First-principles data

1. V_O + NH complex near the a-HfO2/a-In2O3 interface, 0.6 angstroms inside the In2O3 (amorphous) from interface 1: r²SCAN (remark: one site in one model; a lower state of another sort isn't counted; a lower structure may be missing; the passivant doesn't stay bonded at the defect; the defect moves or rebonds away from this site; includes a wider rearrangement of the stack; not checked against measurements) reaction energy of passivation referenced to N2 and H2 molecules (exothermic < 0), Fermi level at amorphous In2O3 mid-gap 0.42 eV, energy change on passivating with NH3 and liberating H2 (negative if exothermic), EF at mid-gap of amorphous In2O3 1.41 eV